According to r²SCAN shifted to the HSE06 gap, Ag1 Cd2 Ga1 S4 (space group I-42m, No. 121) has a calculated optical absorption onset relative to Eg of 0.11 eV, a direct absorption onset at α = 10 μm⁻¹ of 3.53 eV, a direct contribution to the absorption coefficient at 589 nm of 0.23 per μm and an ideal PCE at 0.5 μm absorber thickness (direct transitions only) of 17.6 %.

According to r²SCAN+rVV10, KHI (space group R3m) has an average volume per atom of 30 Å³ per atom.